DFT results

formula & symmetry & case & theory & remark & result \\
\hline
Al3Sc & Pm-3m & free-standing 1.89 nm thick (111) film, 8 atomic layers, with 3.5 H atoms/nm² adsorbed in an ordered layer on the top face, 300 K, current along [1-21] & DFT-r2SCAN & not checked against measurements & conductance per unit width in the ballistic limit (Fermi energy shifted by -0.2 eV) 9.99 G₀/nm; conductance per unit width in the ballistic limit (Fermi energy shifted by -0.1 eV) 8.73 G₀/nm; conductance per unit width in the ballistic limit (Fermi energy shifted by +0.1 eV) 8.94 G₀/nm; conductance per unit width in the ballistic limit (Fermi energy shifted by +0.2 eV) 8.89 G₀/nm \\
rhodium & Fm-3m & freestanding 2.28-nm-thick (100)-oriented thin film, [011] transport, 12 ML slab, 300 K & PBEsol on rescaled r2SCAN geometries & not checked against measurements & ballistic conductance per unit width G/W 54.2 G₀/nm; G_ballistic/A 1.85 ×10¹⁵ S/m²; ballistic conductance per unit area relative to bulk 0.796; conductivity normalised by its bulk value at the same constant τ 0.620 \\
copper & Fm-3m & freestanding 0.21-nm-thick (111)-oriented thin film, 1 monolayer, 300 K, transport along [1-21] & DFT-r2SCAN & not checked against measurements & ballistic conductance per unit width G/W 3.27 G₀/nm; G_ballistic/A 1.23 ×10¹⁵ S/m²; ballistic conductance per unit area relative to bulk 1.09; conductivity normalised by its bulk value at the same constant τ 1.28 \\
molybdenum & Im-3m & freestanding 0.63-nm-thick (100)-oriented thin film, [011] transport, 4 ML slab, 300 K & PBEsol on rescaled r2SCAN geometries & not checked against measurements; functionals differ widely on its moments & conductance per unit width in the ballistic limit (Fermi energy shifted by -0.2 eV) 11.1 G₀/nm; conductance per unit width in the ballistic limit (Fermi energy shifted by -0.1 eV) 11.7 G₀/nm; conductance per unit width in the ballistic limit (Fermi energy shifted by +0.1 eV) 8.21 G₀/nm; conductance per unit width in the ballistic limit (Fermi energy shifted by +0.2 eV) 7.41 G₀/nm \\
molybdenum phosphide & P-6m2 & freestanding 1.11-nm-thick (0001)-oriented thin film, 7-atomic-layer slab, Mo termination on both surfaces, ordered H overlayer adsorbed on the upper one at a coverage of 5.5 atoms/nm², 300 K, current ∥ [11-20] & PBEsol on rescaled r2SCAN geometries & not checked against measurements & ballistic conductance per unit width G/W 8.67 G₀/nm; G_ballistic/A 0.607 ×10¹⁵ S/m²; ballistic conductance per unit area relative to bulk 0.967; conductivity normalised by its bulk value at the same constant τ 0.425; ballistic conductance relative to the clean film along the same crystal direction 0.891 \\
aluminum & Fm-3m & freestanding 2.96-nm-thick (110)-oriented thin film, [001] transport, 21 ML slab, 300 K & PBEsol on rescaled r2SCAN geometries & not checked against measurements & ballistic conductance per unit width G/W 48.6 G₀/nm; G_ballistic/A 1.26 ×10¹⁵ S/m²; ballistic conductance per unit area relative to bulk 0.817; conductivity normalised by its bulk value at the same constant τ 0.705 \\
ruthenium aluminide & Pm-3m & freestanding 0.78-nm-thick (111)-oriented thin film, 9-atomic-layer slab, Al termination on both surfaces, ordered Cl overlayer adsorbed on the upper one at a coverage of 6.5 atoms/nm², 300 K, current ∥ [10-1] & RPBE on rescaled r2SCAN geometries & not checked against measurements & ballistic conductance per unit width G/W 6.28 G₀/nm; G_ballistic/A 0.620 ×10¹⁵ S/m²; ballistic conductance per unit area relative to bulk 0.467; conductivity normalised by its bulk value at the same constant τ 0.290; ballistic conductance relative to the clean film along the same crystal direction 1.23 \\
ruthenium & P6₃/mmc & freestanding 1.07-nm-thick (0001)-oriented thin film, 5 atomic layers thick, top surface covered by an ordered fluorine overlayer at 7.9 atoms nm⁻², T = 300 K, current ∥ [11-20] & DFT-r2SCAN & not checked against measurements & ballistic conductance per unit width G/W 19.3 G₀/nm; G_ballistic/A 1.40 ×10¹⁵ S/m²; ballistic conductance per unit area relative to bulk 0.960; conductivity normalised by its bulk value at the same constant τ 0.705; ballistic conductance relative to the clean film along the same crystal direction 0.792 \\
iridium & Fm-3m & freestanding 0.19-nm-thick (100)-oriented thin film, 1 monolayer, 300 K, transport along [001] & DFT-r2SCAN & not checked against measurements; the relaxation wasn't fully converged; magnetic here, unlike the bulk, perhaps spuriously; functionals differ widely on its moments & ballistic conductance per unit width G/W 7.51 G₀/nm; G_ballistic/A 3.02 ×10¹⁵ S/m²; ballistic conductance per unit area relative to bulk 1.49; conductivity normalised by its bulk value at the same constant τ 1.60; G↑/(G↑ + G↓) in the ballistic limit (↑ = majority spin) 33 % \\
NiAl & Pm-3m & free-standing 1.21 nm thick (110) film, 6 atomic layers, with 8.6 F atoms/nm² adsorbed in an ordered layer on the top face, 300 K, current along [1-10] & RPBE on rescaled r2SCAN geometries & not checked against measurements & ballistic conductance per unit width G/W 14.0 G₀/nm; G_ballistic/A 0.879 ×10¹⁵ S/m²; ballistic conductance per unit area relative to bulk 0.881; conductivity normalised by its bulk value at the same constant τ 0.687; ballistic conductance relative to the clean film along the same crystal direction 1.01 \\
Au & Fm-3m & free-standing 3.1 nm thick (111) film, 13 atomic layers, 300 K, current along [10-1] & PBEsol + non-self-consistent spin-orbit coupling on rescaled r2SCAN geometries & not checked against measurements & conductance per unit width in the ballistic limit (Fermi energy shifted by -0.2 eV) 35.1 G₀/nm; conductance per unit width in the ballistic limit (Fermi energy shifted by -0.1 eV) 35.9 G₀/nm; conductance per unit width in the ballistic limit (Fermi energy shifted by +0.1 eV) 36.4 G₀/nm; conductance per unit width in the ballistic limit (Fermi energy shifted by +0.2 eV) 36.7 G₀/nm \\
copper dialuminide & I4/mcm & freestanding 0.99-nm-thick (110)-oriented thin film, [1-1-1] transport at 300 K, 9-atomic-layer slab with two Al-terminated surfaces, each cleaved 1.35 Å above the underlying Al layer, top side carrying an ordered F adlayer of 4.9 × 10¹⁴ atoms/cm² & DFT-r2SCAN & not checked against measurements & conductance per unit width in the ballistic limit (Fermi energy shifted by -0.2 eV) 7.78 G₀/nm; conductance per unit width in the ballistic limit (Fermi energy shifted by -0.1 eV) 7.71 G₀/nm; conductance per unit width in the ballistic limit (Fermi energy shifted by +0.1 eV) 6.72 G₀/nm; conductance per unit width in the ballistic limit (Fermi energy shifted by +0.2 eV) 6.32 G₀/nm \\
cobalt disilicide & Fm-3m & freestanding 2.97-nm-thick (111)-oriented thin film, atomic layers: 29, termination: Si on both faces, as-cut spacing to next Si layer: 1.53 Å, temperature: 300 K, transport direction: [1-21] & DFT-r2SCAN & not checked against measurements & conductance per unit width in the ballistic limit (Fermi energy shifted by -0.2 eV) 31.2 G₀/nm; conductance per unit width in the ballistic limit (Fermi energy shifted by -0.1 eV) 29.3 G₀/nm; conductance per unit width in the ballistic limit (Fermi energy shifted by +0.1 eV) 27.4 G₀/nm; conductance per unit width in the ballistic limit (Fermi energy shifted by +0.2 eV) 25.5 G₀/nm \\
nickel disilicide & Fm-3m & freestanding 4.97-nm-thick (111)-oriented thin film, slab of 48 atomic planes cleaved to leave Si 0.78 Å above the underlying Ni plane on each face, conduction along [1-21] at 300 K & DFT-r2SCAN & not checked against measurements & conductance per unit width in the ballistic limit (Fermi energy shifted by -0.2 eV) 27.0 G₀/nm; conductance per unit width in the ballistic limit (Fermi energy shifted by -0.1 eV) 29.5 G₀/nm; conductance per unit width in the ballistic limit (Fermi energy shifted by +0.1 eV) 32.0 G₀/nm; conductance per unit width in the ballistic limit (Fermi energy shifted by +0.2 eV) 35.1 G₀/nm \\
cobalt aluminide & Pm-3m & freestanding 0.71-nm-thick (100)-oriented thin film, 5 atomic layers, Al-terminated on both sides, T = 300 K, transport along [010] & r2SCAN on rescaled PBEsol geometries & not checked against measurements & ballistic conductance per unit width G/W 6.54 G₀/nm; G_ballistic/A 0.718 ×10¹⁵ S/m²; ballistic conductance per unit area relative to bulk 1.73; conductivity normalised by its bulk value at the same constant τ 2.35; G↑/(G↑ + G↓) in the ballistic limit (↑ = majority spin) 83 % \\